DD-RSH-CAM run on tetragonal F2Mg, magnesium-site rhodium (Rh(Mg)) finished: closest rhodium–fluorine distance, charge state -1 = 2.22 angstrom, off-center displacement of Rh (charge state -1) = 0.00 angstrom